Simulation summary

tetragonal AgRh₃Sr₂Sb₄ [P4̄m2]
functional: DFT (r2SCAN)
mean Sr Bader volume: 19.1 Å3
mean Rh Bader volume: 22.7 Å3
mean Ag Bader volume: 21.0 Å3
mean Sb Bader volume: 25.5 Å3

Sr6As2PI3 [C2/m]
functional: r²SCAN+rVV10
mean Sr Bader volume: 21.0 Å3
mean As Bader volume: 46.4 Å3
mean P Bader volume: 43.8 Å3
mean I Bader volume: 52.5 Å3

tetragonal AlNi₂Zr₂ [P4/mbm]
functional: DFT (r2SCAN)
mean Zr Bader volume: 14.1 Å3
mean Ni Bader volume: 18.1 Å3
mean Al Bader volume: 16.7 Å3

RuCu4Zn5 [Pmmm]
functional: DFT (r2SCAN)
mean Ru Bader volume: 16.4 Å3
mean Cu Bader volume: 12.6 Å3
mean Zn Bader volume: 11.9 Å3